With DFT-r2SCAN, we obtain for zinc on the carbon site (ZnC) in Mo₂C (dimolybdenum carbide) [Pbcn] (remark: not checked against measurements) a solution energy (against bulk Zn and diamond) of 4.80 eV.
Calculations on an extra Sb atom in amorphous sp²-bonded BN (charge state q = -1, electron chemical potential at midgap, average over the cells' most stable sites) with DD-PBE0 on r2SCAN geometries (remark: not checked against measurements; the glass is a bond-switching model; the guest binds to a flaw of the glass in some cells; an electronic state is unsure; the glass settled further in some cells) yield a solution energy (against a free Sb atom) of -0.97 eV.
With r2SCAN+rVV10 on rescaled r2SCAN geometries, we obtain for F trapped at a vacancy of Mo in MoC [P-6m2] (F next to 5 Mo and 4 C, host C displaced off the lattice sites, including the vacancy's formation, F taken from HF with release of H2, removed Mo referred to the pure element) (remark: not checked against measurements) a solution energy (without zero-point energy) of 6.94 eV and a solution energy (with zero-point energy from r2SCAN) of 6.89 eV.
With DFT-r2SCAN, we obtain for interstitial Ta in VN [P-6m2] (remark: not checked against measurements; it pushes an atom of V off its site) a solution energy (against bulk Ta) of 9.73 eV.
Calculations on one triplet O2 molecule in amorphous-phase Al₂O₃ (guest in the most stable position of one cell, its centre 2.31 Å from the nearest atom of the empty glass, nearest guest–host pair O–Al at 2.39 Å) with r2SCAN+rVV10 (remark: not checked against measurements; a learned potential made the glass; the search can miss sites where the gas takes an electron or reacts) yield a solution energy (from the free gas, negative if bound) of 0.43 eV and a zero-point correction to the solution energy of 0.05 eV.
Calculations on an additional cobalt atom in the amorphous TeO₂ matrix (charge state 0, averaged over the lowest-energy site in each cell) with DD-PBE0 on r2SCAN geometries (remark: not checked against measurements; a learned potential made the glass) yield a solution energy (against a free Co atom) of -4.16 eV.
With HSE06 on r2SCAN geometries, we obtain for Ag interstitial in hydrogenated amorphous silicon nitride (a-SiN:H, 20 at.% H) (charge state 0, averaged over the lowest-energy site in each cell) (remark: not checked against measurements; the glass is a bond-switching model; the glass settled further in some cells) a solution energy (against a free Ag atom) of -0.15 eV.
Calculations on an extra scandium atom in fluorosilicate glass (SiOF) with F content of 7% (charge state 0, averaged over the lowest-energy site in each cell) with HSE06 on r2SCAN geometries (remark: not checked against measurements; the glass is a bond-switching model) yield a solution energy (against a free Sc atom) of -2.65 eV.